First-principles data

otherwise hydrogen-covered germanium (110) surface, reaction I* + H* → HI(g) (recombinative desorption) at two bonded surface atoms (Ge-I and Ge-H), periodic surface cell, 1.36 nm² by HSE06-D3(BJ)//r²SCAN+rVV10 with a ωB97M-V cluster correction (remark: r2SCAN+rVV10 missed its lab check on barriers) -> E_act 2.12 eV, Eb,rev referenced to the adsorbed products 0.09 eV, overall energy barrier including desorption (largest rise from any state to a later one) 2.52 eV
Si0.5Ge0.5(100)-2×1 with one Cl saturating the dangling bond of each dimer atom, etch step H(g) → H (on the site's neighbour Si), with the surface's Ge-Si parted (the first reaction of H• near the Ge-Si back bond of (*Si)2(*SiCl)GeCl), near the site: one Si that starts bonded to Si at 2.34, Ge at 2.39, Ge at 2.40 and Ge at 2.40 Å, 1.22 nm² cell by HSE06-D3(BJ)//r²SCAN+rVV10 with a ωB97M-V cluster correction (remark: r2SCAN+rVV10 missed its lab check on barriers; another bond may react more easily; one random arrangement of the alloy; semilocal DFT tends to lower or remove radicals' barriers; the saddle may be that of another motion) -> energy barrier from the adsorbed reactants to the transition state 0.05 eV, energy of the transition state with respect to the infinitely separated reactants 0.03 eV, backward barrier 1.16 eV, overall energy barrier (largest rise from any state to a later one) 0.05 eV
amorphous HfO2 with 6.7 F/nm², ligand transfer F* + BBr3 → Br* + BFBr2, which hands Br to a top Hf atom (originally bonded to 5 F and 1 O), 1.19 nm^2 surface supercell by ωB97M-V//r²SCAN+rVV10 (remark: r2SCAN+rVV10 missed its lab check on barriers; no saddle was found; one patch of a glass that a learned potential made; the surface is metastable, as it has a lower form) -> intrinsic activation energy (relative to the adsorbed reactant) 0.99 eV
otherwise H-terminated Si(001)-(2×1), reaction B(CH3)3(g) → B(CH3)2* + CH3* (dissociative adsorption) at neighbouring atoms of two dimers in one row (bare Si and bare Si), periodic surface cell, 2.36 nm² by rev-vdW-DF2//r²SCAN+rVV10 (remark: r2SCAN+rVV10 missed its lab check on barriers) -> activation barrier from the adsorbed state 0.26 eV, ETS − E(separated reactants) -0.46 eV, reverse activation barrier Ea(rev) 1.83 eV, overall energy barrier (largest rise from any state to a later one) 0.26 eV
unpassivated β-Si3N4 (0001) surface, etch step F2(g) → 2 F (each on 1 Si) (F2 breaking its F-F bond), supercell cross-section 1.50 nm² by r²SCAN+rVV10 (remark: not checked against measurements; no saddle was found; the surface is metastable, as it has a lower form) -> reaction barrier relative to the initial structure of the pathway 0.00 eV
ZnSnO3 with an amorphous structure, reaction Sn-O + H2O → Sn-OH + H-O of one molecule with one Sn-O bond, at one 2.02 Å bond chosen for a low-lying TS, where the attacked Sn has 5 O neighbors and the leaving O has 1 Zn and 2 Sn, at 117° and 141° to the bond by PBE0-D3(BJ) on r²SCAN+rVV10 geometries (remark: barely checked against measurements; a learned potential made the glass; other bonds change too; probably about 0.2 eV too low, to judge by coupled cluster on molecules; the search is unsure in glasses with a metal; includes the molecule's move from another atom, where it may react more easily) -> energy barrier relative to the most stable pre-reaction complex at the bond 0.39 eV
(101)-oriented alpha-cristobalite SiO2 with a silanol number of 4.9 OH/nm2 (all single silanols), reaction O-Ge(OMe)3* + H2O → O-Ge(OH)(OMe)2* + MeOH (co-reactant's ligand exchange; following O-H* + Ge(OMe)4 → O-Ge(OMe)3* + MeOH; the grafted Ge is bonded to one O of the surface), slab area 1.63 nm² per cell by HSE06-D3(BJ)//r²SCAN+rVV10 with a ωB97M-V cluster correction (remark: r2SCAN+rVV10 missed its lab check on barriers; a higher saddle may lie on the way) -> activation energy, taken as the largest minimum-to-saddle rise 0.96 eV, barrier height measured from the separated reactants 0.21 eV, reverse activation barrier, highest minimum-to-saddle-point rise 0.81 eV, overall energy barrier including desorption (largest rise from any state to a subsequent one) 0.96 eV
adsorbate-free In0.5Ga0.5As(110), etch step HBr(g) → Br (on 1 In) + H (on 1 As) (HBr splitting its H-Br bond, starting over In and As), supercell cross-section 1.46 nm² by r²SCAN+rVV10 (remark: not checked against measurements; no saddle was found; the alloy is an ordered stand-in; the barrier from the intact adsorbed state is unknown) -> reaction barrier relative to the initial structure of the pathway 0.00 eV
bare RuO2(110), reaction WF6 → WF5* + F* (dissociative adsorption), 1.18 nm² cell by RPBE//r²SCAN+rVV10 (remark: r2SCAN+rVV10 missed its lab check on barriers; its electronic state is in doubt; r2SCAN+rVV10's magnetism here may be an artefact) -> activation barrier from the adsorbed state -0.07 eV, ETS − E(separated reactants) 0.13 eV, reverse activation barrier Ea(rev) 0.67 eV, overall energy barrier (largest rise from any state to a later one) 0.21 eV
GaF3(01-12) at its sixfold site, ligand transfer F* + SiCl2(CH3)2 → Cl* + SiFCl(CH3)2, which hands Cl to a top Ga atom (originally bonded to 6 F), 2.01 nm² cell by rev-vdW-DF2//r²SCAN+rVV10 (remark: r2SCAN+rVV10 missed its lab check on barriers; a barrierless path may exist; a lower path may exist; the barrier may be largely the molecule's release from another site; the saddle may be that of another motion) -> intrinsic activation energy (relative to the adsorbed reactant) 0.80 eV, ETS − E_separated reactants -0.10 eV, reverse barrier height referenced to the adsorbed products 1.56 eV, overall barrier including desorption (largest rise from any state to a later one) 1.00 eV
clean (100) surface of TiN, reaction InMe3 → InMe2* + Me* (dissociative adsorption), periodic surface cell, 1.16 nm² by RPBE//r²SCAN+rVV10 (remark: r2SCAN+rVV10 missed its lab check on barriers; a structure isn't fully relaxed) -> activation barrier from the adsorbed state 0.70 eV, ETS − E(separated reactants) 0.87 eV, reverse activation barrier Ea(rev) 0.11 eV, overall energy barrier (largest rise from any state to a later one) 0.87 eV
(100) surface of LiF, ligand transfer F* + AlCl2(CH3) → Cl* + AlFCl(CH3), which hands Cl to a top Li atom (originally bonded to 5 F), 1.18 nm^2 surface supercell by r²SCAN+rVV10 (remark: this method missed its lab check on barriers; a higher saddle may lie on the way; a lower path may exist) -> intrinsic activation energy (relative to the adsorbed reactant) 0.97 eV, ETS − E_separated reactants -0.70 eV, reverse barrier height referenced to the adsorbed products 0.94 eV, overall barrier including desorption (largest rise from any state to a later one) 1.72 eV